Computed values

rev-vdW-DF2//r²SCAN+rVV10 run on β-Si3N4(0001) with 6.0 NH2 and 6.0 NH per nm², etch step (*N)2Si(OH)2 + H3PO4(g) → (*N)Si(OH)2(OPO(OH)2)···*NH (H3PO4 adding across the Si-N back bond; once the site has reacted with 1 H2O; the site also has a dative bond to *NH2), 1.50 nm² cell (remark: not checked against measurements; a proton is already shared or passed in the adsorbed state) finished: binding energy of the reactant on the surface before reaction (negative if bound) = -1.41 eV
RPBE run on Ag at the coincidence interface of Mo(110) with bcc Ta(110), one solute atom per 0.63 nm², matched at 9:8 surface cells, rotated by 19.5°, Ta strained by 1.1% and 1.1% (remark: the same calculation in r2SCAN missed its lab check; an idealized interface, with no sites tried inside the Ta; an atom of the conductor has entered the other material) finished: free-surface minus interface segregation energy per solute atom (Rice-Wang, negative = embrittling), with the solute on the Mo fracture surface = -2.52 eV
optB86b-vdW run on SnSSe (S-Sn-Se from the bottom) on ZrSe₂ bilayer midway between AbC AbC and AbC BcA stacking, bottom-up stacking notation, uppercase anions, strained into a commensurate 1×1 cell (remark: not checked against measurements; rough, as the gap is nearly or fully closed) finished: ΔV (top vacuum − bottom vacuum) = 252.3 mV
r²SCAN run on A-type lanthanum oxide, complex of an Al-for-La substitution and a Sr-for-La substitution (AlLa–SrLa), charge -1, C1 but nearly Cs symmetry, local vibrational mode: the 4th highest of 4 (remark: its lab check passed, but had no case like this) finished: harmonic frequency ω = 616 cm-1
LAK on r²SCAN geometries run on amorphous oxide with a metal composition of In:Ga:Zn = 4:1:1, O atom (bonded to 2 In and 1 Zn; 3.13 Å from the defect) at an O vacancy with one H 2.6 Å away (charge -1; as H on metal; the missing O was bonded to 3 In and 1 Zn; the metals nearest to the vacant site are Ga at 1.7 Å, In at 1.7 Å, In at 2.5 Å, In at 2.9 Å and Zn at 3.2 Å) (remark: such values missed their lab check; a learned potential made the glass; metals trap two of the electrons, and in HSE06 such forms are almost never as stable as charge +1) finished: ¹⁷O quadrupole coupling constant (C_Q) = 4.69 MHz
r²SCAN ΔSCF on r²SCAN+rVV10 geometries run on bare TiN (100) substrate, C atom (in C5H9O2; bonded to 3 H and C; one of 3 alike) of reacted tBuCOOH (split into C5H9O2 (on Ti) and H (on Ti)), adsorbed at an areal density of 0.86/nm² (remark: not checked against measurements; other products may be lower; the hole is probably overscreened in this small cell; a charge-transfer final state, so the main line may lie higher) finished: core-level C 1s binding-energy shift (relative to C bonded to 3 H and C in gaseous tBuCOOH, a mean over 3 such atoms, after adding the adsorbate-free surface's work function) = -2.08 eV, final-state (screening) part of the C 1s shift (relative to C bonded to 3 H and C in gaseous tBuCOOH, a mean over 3 such atoms, after adding the adsorbate-free surface's work function) = -1.23 eV
rev-vdW-DF2 run on clean Ti(0001), ordered monolayer of the carboxylic acid C5H10O2 (R-COOH → RCOO* + ½ H2, R = butyl), 5.39 molecules/nm², 2 per cell (remark: not checked against measurements; r2SCAN+rVV10's magnetism here may be an artefact; a carboxylate has bent over, and binds through its carbon too; without spin, though the layer may be magnetic) finished: grafting energy per molecule from the vapour onto the ungrafted surface (favourable when negative) = -4.77 eV, SAM formation energy per area vs the unfunctionalized surface and gas-phase precursor (favorable when negative) = -25.7 eV/nm²
ωB97M-V//ωB97X-D3(BJ) run on gas-phase dissociation YCl2(OSiMe3)⁻ → YCl(OSiMe3) + Cl⁻ (remark: not checked against measurements) finished: energy change on dissociation at 0 K = 2.89 eV
optB88-vdW//rev-vdW-DF2 run on reaction Ru(Me-amd)2(CO)2* → Ru(CH3NC(CH3)NCH2)(Me-amd)(CO)2* + H* on Ru(0001) precovered with 13.2 Al per nm², 1.59 nm² cell, Me-amd: N,N'-dimethylacetamidinate (remark: the same calculation in rev-vdW-DF2 missed its lab check on clean surfaces' barriers; the barrier may be too high, as the path starts above the reactants' lowest state; the surface itself rearranges; the layer rearranges into a higher form than its reference, and a lower one may exist; the search may have missed a lower arrangement of the layer; the clean surface was searched harder than the layer; it binds differently on the clean surface) finished: transition-state destabilisation relative to the clean surface, both energies referenced to the gas (positive = less stable) = 4.27 eV
r²SCAN+rVV10 run on B₂H₆ on alpha-cristobalite SiO₂(101) bearing 4.9 surface F per nm², 0.61 intact molecules per nm² (remark: not checked against measurements) finished: adsorption energy, negative when adsorption is favourable = -0.25 eV
r²SCAN run on Ga-Zn-O in the amorphous phase (Ga:Zn at. ratio 5:1), O atom (bonded to 2 Ga and 1 Zn; 2.60 Å from the defect) at interstitial H (charge +1; as a hydroxyl; nearest metals Ga at 2.4 Å, Zn at 2.6 Å, Ga at 2.6 Å, Zn at 3.1 Å and Ga at 3.1 Å) (remark: such values missed their lab check; a learned potential made the glass; includes a lasting rearrangement of the glass) finished: ¹⁷O quadrupole coupling constant (C_Q) = 4.71 MHz, EFG asymmetry parameter η = 0.36
HSE06 on r²SCAN geometries run on In-Zn-O in the amorphous phase (In:Zn at. ratio 1:3), Zn atom (bonded to 4 O; 3.58 Å from the defect) at an O vacancy (charge +2; the missing O was bonded to 2 In and 2 Zn; nearest metals Zn at 2.1 Å, Zn at 2.5 Å, In at 2.5 Å, Zn at 2.9 Å and In at 2.9 Å) (remark: such values missed their lab check; a learned potential made the glass; includes a lasting rearrangement of the glass) finished: ⁶⁷Zn quadrupole coupling C_Q (eQV_zz/h) = 10.6 MHz
r²SCAN run on amorphous In-Ga oxide (In:Ga = 3:1), O atom (of a hydroxyl; neighbours In at 2.17 Å (which has 6 O), In at 2.20 Å (6 O); H at 0.972 Å; 0.97 Å from the defect) at interstitial H (charge -1; as a hydroxyl; nearest metals In at 2.4 Å, In at 2.6 Å, In at 2.8 Å, In at 2.8 Å and In at 3.5 Å) (remark: not checked against measurements; a learned potential made the glass; it may ionize in a larger cell; metals trap two of the electrons, and in HSE06 such forms are almost never as stable as charge +1; includes a lasting rearrangement of the glass; without the cell's charged background, about 0.2 eV higher per unit of positive charge; with the core hole its sign may differ) finished: initial-state O 1s core-level shift (CLS) from the mean O binding energy in the defect-free film = 0.71 eV, change in the atom's initial-state O 1s binding energy on introducing the defect = 0.64 eV
r²SCAN run on germanium in Fd3̄m, No. 227, ordered Be-for-Ge substitution (1 per 16 Ge sites), charge-neutral Ge₁₅Be cell with R3m symmetry finished: lattice constant a_avg expressed for the parent unit cell = 5.623 angstrom
HSE06 run on near-interface V_O, monoclinic ZrO₂(001) on amorphous SiO₂, 2.6 Å into monoclinic ZrO₂ from interface 2, site bonded to 4 Zr (remark: one site in one model) finished: net spin moment of the cell at charge 0 = 0.00 μB, shortest distance between Zr atoms on opposite sides of the vacancy, charge state 0 = 3.36 angstrom
r²SCAN+rVV10 run on tetragonal MgZnSe₂ in P4̄m2, No. 115, Ru-for-Zn substitution (RuZn), chemically ordered alloy finished: r_min(Ru–Se), charge state q = +1 = 2.42 angstrom, off-center displacement of Ru (charge state +1) = 0.14 angstrom, r_min(Ru–Se), charge state q = 0 = 2.56 angstrom, off-center displacement of Ru (charge state 0) = 0.00 angstrom, r_min(Ru–Se), charge state q = -1 = 2.56 angstrom, off-center displacement of Ru (charge state -1) = 0.00 angstrom
optB86b-vdW on r²SCAN geometries run on hexagonal vanadium nitride in P6̄m2, No. 187, Os diffusion via vacancies, substitutional on the N site, paired with V_N (remark: not checked against measurements; the host rearranges differently round the pair and the lone vacancy) finished: binding energy of the solute–vacancy pair (positive values mean binding) = 1.93 eV
r²SCAN+rVV10 run on bare GaN (101̄0) substrate, surface N atom (bonded to 3 Ga, and to Si of the adsorbate; 0.1 Å above the adsorbate-free surface's top heavy atom) beside reacted SiH2I2 (split into H2ISi (on Ga and N) and I (on Ga)), adsorbed at an areal density of 1.01/nm² (remark: other products may be lower) finished: shortest N-Ga bond distance = 2.00 angstrom, maximum bond distance r_max(N–Ga) = 2.02 angstrom, surface–adsorbate N–Si bond length = 1.74 angstrom
r²SCAN run on wurtzite ZnO in P63mc, N on O's site next to Si on Zn's site, in its lowest form at each charge (remark: not checked against measurements) finished: lowest principal value of the defect elastic dipole, q = +1, Fermi energy at the valence-band maximum (expansion positive) = -2.9 eV, P2 (principal elastic dipole components ordered P1 ≤ P2 ≤ P3, positive = expansive), q = +1, EF = E_VBM = -2.6 eV, maximum eigenvalue of the elastic dipole tensor Pij for q = +1 and EF = E_VBM (positive = expansive) = -2.4 eV
r²SCAN+rVV10 run on hydroxylated anatase TiO₂(001) surface (4.7 terminal OH/nm²), C atom (bonded to N and 2 C; C-N 1.37 Å, C-C 1.40 to 1.41 Å) of intact adsorbed benzotriazole, adsorbed at an areal density of 0.78/nm² (remark: the real surface's full reconstruction is left out) finished: height z (z = 0 at the top heavy atom of the adsorbate-free surface) = 1.9 angstrom
DD-PBE0 on r²SCAN geometries run on one Rh interstitial in phosphorus-doped silica glass with one P per eight Si, in charge state -1, EF = (E_VBM + E_CBM)/2, averaged over the most favourable site per cell (remark: not checked against measurements; the glass is a bond-switching model) finished: E_sol vs. isolated Rh atom = 0.71 eV
LAK on r²SCAN geometries run on In-Zn-O in the amorphous phase (In:Zn at. ratio 1:5), O atom (bonded to 4 Zn; 2.94 Å from the defect) at an O vacancy holding one H (charge +1; as H on metal; the missing O was bonded to 4 Zn; nearest metals Zn at 1.9 Å, Zn at 2.0 Å, Zn at 2.2 Å, Zn at 2.3 Å and Zn at 2.7 Å) (remark: such values missed their lab check; a learned potential made the glass) finished: ¹⁷O quadrupole coupling constant (C_Q) = 2.62 MHz
r²SCAN + harmonic transition-state theory run on additional Cl atom in a-Ta₅₀N₃₂O₁₈, averaged over structural models, excluding tunneling (remark: not checked against measurements; a cell of the glass isn't fully settled; the settled glass's own saddles weren't calculated, which makes the barrier unsure; a most stable site has a host atom moved to another place, and a lower one may have been missed; an unconverged hop may be higher; leaves out a cell with no converged saddle; for H in metallic glasses such barriers are mostly above the measured ones; a learned potential made the glass; may be off by several orders of magnitude) finished: log10 diff. coeff. (m²/s) at 25 °C = -93.3, log10 diff. coeff. (m²/s) at 100 °C = -75.9, log10 diff. coeff. (m²/s) at 400 °C = -45.2
PBEsol on HSE06 geometries run on HfZrO4 in Pc, Rh on Hf's site, polar orthorhombic phase, Hf and Zr in alternate (001) planes, charge -2, spin 1/2, about C1 symmetry, nucleus: O with 1 Hf at 2.13 Å, 1 Rh at 2.13 Å and 2 Zr at 2.15 to 2.22 Å, 2.13 Å from the atom with the most spin finished: ¹⁷O isotropic hyperfine coupling constant = -11.3 MHz, ¹⁷O anisotropic HFCC A_aniso (A∥ = A_iso + 2A_aniso) = -2.13 MHz, quadrupolar coupling constant χ of oxygen-17 = -2.26 MHz, spin-up minus spin-down electron count in the atom's Voronoi cell = 0.009 electrons